DFT results

monoclinic LaN₂ (C2/c) | r²SCAN | DOS near E_F (about ±0.2 eV) 0.516 states/eV per atom
GaAlAs2 (Pm), neutral As vacancy (site 6 of 6), 48-atom cell, from the pure elements | r²SCAN | defect formation energy 4.04 eV
RuCuO4 (Pnc2), neutral O vacancy (next to 2 Cu and 1 Ru), 24-atom cell, from the pure elements | HSE06 (remark: doubtful: it includes the strain energy of another functional's geometry) | defect formation energy 0.30 eV
orthorhombic AgNa₂Cl₃ (Immm), (001) surface, 11.7 Å thick film | PBEsol+D3(BJ) (remark: doubtful: it includes the strain energy of another functional's geometry) | surface formation energy 0.57 J m-2
Co3GaAl2In (C2/m) | GGA-PBEsol | mean atomic volume 13.8 A^3/atom
Cs3RbSn4Bi4 (Cm) | SCAN+rVV10 (remark: doubtful: it includes the strain energy of another functional's geometry) | formation energy from the elements -0.35 eV/atom
trigonal Mn₂GeI₆ (P3̄1m) | r²SCAN (remark: not the ground state; doubtful) | effective mass of electrons 2.37 m_e
monoclinic TaCl₄ (C2/m), antimony dopant on a tantalum site, 1/12 substitution | rVV10 | substitutional energy 2.94 eV